Simulation summary

According to r2SCAN, Ba2Rh3PdSn4 in P-4m2 has an interband ε_2 at 3 eV of 6.9 and an interband ε_2 at 5 eV of 6.3. At the r2SCAN level, BaMgO2 in #129 shows an electric field gradient (EFG) V_zz at barium nuclei of 6.01 ×10²¹ V/m², a quadrupole asymmetry parameter for barium of 0.00, a magnitude of e²qQ/h at the Ba site of 34.3 MHz, a maximum barium nuclear quadrupole resonance (NQR) frequency of 17.1 MHz, an electric field gradient (EFG) V_zz at magnesium nuclei of 0.95 ×10²¹ V/m² and a quadrupole asymmetry parameter for magnesium of 0.00. At the r²SCAN+rVV10 level, Cs2CuCrS4 in C2/c shows a conduction-band density-of-states effective mass of 9.4 m0, a N_c at room temperature of 7.2e+20 cm⁻³, an energy of the next same-spin conduction band above the lowest conduction band of 0.00 eV, a hole effective mass of 4.0 m0, a density of states effective mass of holes of 4.2 m0 and an effective density of states in the valence band at room temperature of 2.1e+20 cm⁻³. According to r²SCAN+U+rVV10, AgCl8MnPb2 in #10 has an E_f of -1.15 eV/atom. At the r2SCAN level, DyMo6Se8 in #148 shows a stiffness matrix element C15 of 2.4 GPa. At the r2SCAN level, A15 PtV3 in #223 shows a N(E_F) with SOC of 1.05 per eV per atom and an atomisation energy per atom including spin-orbit effects of 5.26 eV/atom. According to r2SCAN, As3CoMn3Ru2 in #38 has a volume per atom of 14.2 Å3/atom. At the r2SCAN level, AgRh4Y in #216 shows an electric field gradient (EFG) V_zz at yttrium nuclei of 0.00 ×10²¹ V/m², an electric field gradient (EFG) V_zz at rhodium nuclei of 2.35 ×10²¹ V/m², a quadrupole asymmetry parameter for rhodium of 0.00 and an electric field gradient (EFG) V_zz at silver nuclei of 0.00 ×10²¹ V/m². At the r2SCAN level, Li2CaPbCl6 in R3 shows a conduction-band effective mass parallel to the ab plane of 1.4 m0 and an electron effective mass along [001] of 1.1 m0. According to r2SCAN, Ga6HfPt in #166 has an electric field gradient (EFG) V_zz at hafnium nuclei of 24.9 ×10²¹ V/m², a quadrupole asymmetry parameter for hafnium of 0.00, a magnitude of e²qQ/h at the Hf site of 2031 MHz, a maximum hafnium nuclear quadrupole resonance (NQR) frequency of 435 MHz, an electric field gradient (EFG) V_zz at gallium nuclei of -13.9 ×10²¹ V/m² and a quadrupole asymmetry parameter for gallium of 0.30. According to r2SCAN, BaRh2Zn2 in I4/mmm has an intensity reflection coefficient at 450 nm of 49 %, an intensity reflection coefficient at 550 nm of 49 %, an intensity reflection coefficient at 633 nm of 48 % and an intensity reflection coefficient at 650 nm of 47 %. At the r2SCAN level, Cu2MgZr in #225 shows an average Bader charge of Mg of 1.55 e, an average Bader charge of Zr of 1.35 e and an average Bader charge of Cu of -1.45 e. According to r²SCAN shifted to the HSE06 gap, orthorhombic perovskite bismuth indate in #33 has a photon energy at which the direct absorption coefficient reaches 1 μm⁻¹ of 4.30 eV, a calculated excess of the optical onset over the energy gap of 0.13 eV, a photon energy at which the direct absorption coefficient reaches 10 μm⁻¹ of 4.36 eV, a linear absorption coefficient (direct transitions, 589 nm) of 0.00 per μm and a η_max of an ideal 0.5 μm thick solar cell (direct transitions only) of 0.0 %. At the r²SCAN+U shifted to the HSE06 gap level, FeO8PaSi2 in #119 shows a RI at 589 nm (polarization ⊥ c) of 2.07 and a n (E ∥ c, λ = 589 nm) of 2.12. At the r²SCAN+U shifted to the HSE06 gap level, MgZnMoO4 in Imma shows a calculated excess of the optical onset over the energy gap of 0.38 eV, a photon energy at which the direct absorption coefficient reaches 10 μm⁻¹ of 3.84 eV, a linear absorption coefficient (direct transitions, 589 nm) of 3.3 per μm and a η_max of an ideal 0.5 μm thick solar cell (direct transitions only) of 12.3 %. According to HSE06, C20H20Cl2N2O4 in P-1 has a calculated VBM–CBM gap of 2.65 eV. At the r2SCAN level, Al9Fe2Y in #141 shows a volume per atom of 15.7 Å3/atom. According to r2SCAN, Ge3Pd4ScSr2 in #115 has an ω_p of 3.53 eV, an rms electron group velocity at E_F of 4.67 ×10⁵ m/s, a product of resistivity and mean free path of 19.0 ×10⁻¹⁶ Ω m², a smallest intraband plasma frequency of 2.28 eV, a largest principal plasma frequency of 4.02 eV and a best-axis ρλ of 14.7 ×10⁻¹⁶ Ω m². At the r²SCAN+U+rVV10 level, Cl6CoIrK in #5 shows an average Bader charge of K of 0.87 e, an average Bader charge of Co of 1.27 e, an average Bader charge of Ir of 1.07 e and an average Bader charge of Cl of -0.54 e. According to r2SCAN, AlHf5In2 in #139 has an average Bader charge of Hf of 0.46 e, an average Bader charge of In of -0.78 e and an average Bader charge of Al of -0.76 e. According to r2SCAN, LaOs2Si2Yb in #99 has a N(E_F) of 0.74 per eV per atom. At the r2SCAN level, CoIrTi2 in #123 shows a K_0 of 202 GPa. According to r²SCAN+rVV10, NdTmH2Br4 in P-6m2 has an ab-plane hole mass of 2.4 m0 and an effective hole mass along the crystallographic c axis of 5.1 m0. At the r²SCAN+rVV10 level, CdCl5TlZn in #15 shows a magnitude of e²qQ/h at the Zn site of 4.07 MHz and a maximum zinc nuclear quadrupole resonance (NQR) frequency of 1.17 MHz. At the r²SCAN + spin-orbit coupling level, CGa2Mn6 in #123 shows a μ₀M_spin of 0.49 T. According to r2SCAN, Hf2Rh3Sc in #123 has a volume per atom of 17.1 Å3/atom. According to r2SCAN, La6CoIn2C in R-3 has an average Bader charge of La of 1.20 e, an average Bader charge of Co of -1.42 e, an average Bader charge of In of -1.92 e and an average Bader charge of C of -1.93 e. According to r²SCAN+U, Br6InPbPu in #163 has a ⟨V_Bader⟩(Pb) of 25.7 Å³, a ⟨V_Bader⟩(In) of 33.5 Å³, a ⟨V_Bader⟩(Pu) of 21.7 Å³ and a ⟨V_Bader⟩(Br) of 43.2 Å³. According to r2SCAN, AsH3La2 in #12 has a volume per atom of 17.2 Å3/atom. According to r²SCAN+U, CaCr2O4 in Pnma has a magnetic moment of 0.00 μ_B/atom. According to r2SCAN, Au3BaGa4 in #123 (remark: metallic, and in good metals electrons carry most of the heat) has a ratio of bulk modulus to shear modulus of 3.18, a longitudinal elastic wave velocity (v_l) of 3.26 km s⁻¹, a v_t of 1.53 km s⁻¹, a v_m of 1.73 km s⁻¹, a Θ_D of 185 K and a κ_L,min of 0.46 W/m·K. At the r²SCAN + spin-orbit coupling level, Br2CuLi in #122 shows an E_g (r2SCAN+SOC) of 2.16 eV.